First-principles data

r²SCAN with HSE06 band edges gives AlTi on amorphous HfO2 (remark: a learned potential made the glass; doubtful) a Schottky barrier to the valence band of 4.27 eV.
r²SCAN+rVV10 gives cubic CeO2(111) with a cubic BaF2(111) overlayer an interfacial work of separation of 0.513 J/m², a shortest distance across the interface of 2.28 Å and an interface dipole Δ of -0.766 eV.
r²SCAN+rVV10 with HSE06 band edges predicts that a film of CsCl-type TbZn(110) on rhombohedral Al2O3(01-12) (remark: this method failed a lab check: a barrier's change between two metals on one substrate; 4f levels left out) has a Schottky barrier to the conduction band of 3.19 eV and a Schottky barrier to the valence band of 5.01 eV.
r²SCAN+rVV10 predicts that cubic BaS(100) with a rock-salt MgO(100) overlayer has an interfacial work of separation of 0.467 J/m², a shortest distance across the interface of 2.81 Å and an interface dipole Δ of 0.192 eV.
r²SCAN+rVV10 predicts that monoclinic B4C(010) with a fcc Al(111) overlayer (remark: this method failed a lab check: work of separation) has an interfacial work of separation of 3.25 J/m².
r²SCAN gives Ta3Co (P4/mmm) a bulk modulus K of 204 GPa.
r²SCAN+rVV10 predicts that cubic ZrOS(110) with an orthorhombic LaInO3(100) overlayer has an interfacial work of separation of 1.91 J/m², a shortest distance across the interface of 2.04 Å and an interface dipole Δ of -1.30 eV.
r²SCAN+rVV10 gives δ-NbN(100) with a L12 CuAu3(100) overlayer an interfacial work of separation of 1.97 J/m², a shortest distance across the interface of 2.04 Å and a work function difference (CuAu3 minus NbN) of 1.70 eV.
r²SCAN+rVV10 predicts that orthorhombic Zn2SnO4(010) [spinel (110)] with a B2 VTc(110) overlayer has a shortest distance across the interface of 1.83 Å and an interface dipole Δ of 0.583 eV.
r²SCAN+rVV10 predicts that BrLaO (P4/nmm, tetragonal) (partner: Al(001)) has a r2SCAN+rVV10 work of adhesion Wad with Al(001) of 0.21 J/m².
r²SCAN gives Ga2NTa4 (P4/mmm, tetragonal) a bulk modulus K of 201 GPa.
r²SCAN+rVV10 gives Fm-3m Li2S(110) on P213 ZrOS(110) an interfacial work of separation of 1.31 J/m², a shortest distance across the interface of 1.91 Å and an interface dipole Δ of -0.993 eV.
r²SCAN+rVV10 with HSE06 band edges predicts that a film of tetragonal HfSiS(001) on PbFCl-type LaSF(001) (remark: this method failed a lab check: a barrier's change between two metals on one substrate) has a Schottky barrier to the conduction band of 0.267 eV and a Schottky barrier to the valence band of 2.09 eV.
r²SCAN+rVV10 predicts that orthorhombic Ca2Si(001) with a cubic CaS(100) overlayer has an interfacial work of separation of 0.778 J/m², a shortest distance across the interface of 2.80 Å and an interface dipole Δ of -0.299 eV.
r²SCAN+rVV10 with HSE06 band edges predicts that P4/mmm FePt(001) on F-43m AlP(100) (remark: this method failed a lab check: a barrier's change between two metals on one substrate) has a Schottky barrier to the conduction band of 0.420 eV and a Schottky barrier to the valence band of 1.85 eV.
r²SCAN+rVV10 with HSE06 band edges gives P6/mmm TaB2(10-11) on P2/c InNbO4(110) (remark: this method failed a lab check: a barrier's change between two metals on one substrate) a Schottky barrier to the conduction band of 0.910 eV and a Schottky barrier to the valence band of 3.96 eV.
When O2Si (amorphous) is measured, the mean surface energy is 0.26 J/m² (296 K, total surface energy (enthalpy), heat of solution). r²SCAN gives the (0001) surface plane of high tridymite (O2Si) a specific surface energy of 1.8 J/m².
r²SCAN+rVV10 with HSE06 band edges predicts that the scheelite-type SrZnF4(112)/monoclinic YNbO4(010) interface has a valence band offset of SrZnF4 with respect to YNbO4 of -1.34 eV and a conduction band offset of SrZnF4 with respect to YNbO4 of 1.14 eV.
r²SCAN+rVV10 with HSE06 band edges predicts that the rock-salt LiF(100)/cubic Ge(100) interface has a valence band offset of LiF with respect to Ge of -5.83 eV and a conduction band offset of LiF with respect to Ge of 5.35 eV.
r²SCAN+rVV10 with HSE06 band edges predicts that R-3m RbLuSe2(10-14) on R-3m RbHoSe2(10-14) (remark: 4f levels left out) has a valence band offset of RbLuSe2 with respect to RbHoSe2 of 0.0267 eV and a conduction band offset of RbLuSe2 with respect to RbHoSe2 of 0.117 eV.
r²SCAN+rVV10 predicts that cubic ZnS(110) with a C15 PrMg2(110) overlayer (remark: this method failed a lab check: work of separation) has an interfacial work of separation of 1.54 J/m².
r²SCAN gives a Pt/Si(001) Schottky contact an interfacial energy σ of -4.23 J/m².
r²SCAN+rVV10 gives scheelite-type HfGeO4(001) with a hexagonal Hf(10-10) overlayer (remark: this method failed a lab check: work of separation) an interfacial work of separation of 3.57 J/m².
r²SCAN+rVV10 with HSE06 band edges gives the tetragonal XeIF7(112)/cubic ZrO2(110) interface a valence band offset of XeIF7 with respect to ZrO2 of -0.639 eV and a conduction band offset of XeIF7 with respect to ZrO2 of -0.942 eV.
r²SCAN+rVV10 with HSE06 band edges gives the cubic SrF2(111)/wurtz-stannite Cu2ZnSiS4(010) interface a valence band offset of SrF2 with respect to Cu2ZnSiS4 of -3.84 eV and a conduction band offset of SrF2 with respect to Cu2ZnSiS4 of 2.53 eV.
r²SCAN predicts that BNiTa (P-62m, hexagonal) has an average volume per atom of 11 Å^3/atom.
r²SCAN+rVV10 with HSE06 band edges predicts that Pm-3m KZnF3(100) on F-43m InP(100), fit 2 has a valence band offset of KZnF3 with respect to InP of -3.31 eV and a conduction band offset of KZnF3 with respect to InP of 1.68 eV.
r²SCAN+rVV10 with HSE06 band edges predicts that Pm-3m SrTiO3(110) on P21/c LaTaO4(100) has a valence band offset of SrTiO3 with respect to LaTaO4 of 0.110 eV and a conduction band offset of SrTiO3 with respect to LaTaO4 of -1.55 eV.
r²SCAN with HSE06 band edges predicts that a Bi/SiGe(110) Schottky contact has a Schottky barrier to the conduction band of 0.737 eV and a Schottky barrier to the valence band of 0.297 eV.
r²SCAN+rVV10 with HSE06 band edges predicts that the hexagonal BN(0001)/rhombohedral ZrCl2(0001) interface has a valence band offset of BN with respect to ZrCl2 of -2.63 eV and a conduction band offset of BN with respect to ZrCl2 of 1.52 eV.
r²SCAN+rVV10 predicts that tetragonal BaTiO3(110) with a hexagonal Sc5Si3(10-10) overlayer (remark: this method failed a lab check: work of separation) has an interfacial work of separation of 2.40 J/m².
r²SCAN+rVV10 predicts that cubic CdF2(110) with a rutile IrO2(100) overlayer has a shortest distance across the interface of 2.00 Å and an interface dipole Δ of 2.04 eV.